Simulation summary

Task: estimate the LAK on r²SCAN geometries result for an O atom (bonded to 1 Ga and 3 Zn; to 1 Ga and 2 Zn without the defect; 3.77 Å from the defect) at interstitial H (charge +1; as a hydroxyl; nearest metals Ga at 2.4 Å, Zn at 2.5 Å, In at 2.9 Å, Zn at 2.9 Å and Zn at 3.0 Å) in a-InGaZnO₄ at a low density of 5.24 g/cm³ (remark: such values missed their lab check; a learned potential made the glass; includes a lasting rearrangement of the glass).
Answer: quadrupole coupling C_Q of ¹⁷O -4.30 MHz